Computed values

With LDA, we obtain for V2WMoS8 in P-6m2 (+1.5% biaxial strain in the (0001) plane) (remark: doubtful) an energy relative to the unstrained cell of 6.628 meV/atom and a mean in-plane stress, positive in tension of 4.142 GPa. With PBEsol, we obtain for monoclinic ordered PtRuGe0.5Si1.5 in No. 6 (under biaxial strain of -1.5% in the (001) plane) an energy relative to the unstrained cell of 6.286 meV/atom and a mean in-plane stress, positive in tension of -4.982 GPa.